{"formula": "CdMnBr4", "sg": "R-3m", "case": "iron on the manganese site (FeMn), substituted fraction x = 1/4", "xc": "BEEF-vdW", "M_tot per cell [Bohr magnetons]": 19, "largest single-site spin moment (m_max) [Bohr magnetons]": 4.482}
{"formula": "Ge2As2Te5", "sg": "P-3m1", "case": "tungsten on the arsenic site (WAs), substituted fraction x = 1/8", "xc": "rev-vdW-DF2", "remark": "doubtful: the moment doesn't fit the electron count, so bands are partly filled on this k-mesh", "M_tot per cell [Bohr magnetons]": 2.63, "largest single-site spin moment (m_max) [Bohr magnetons]": 1.449}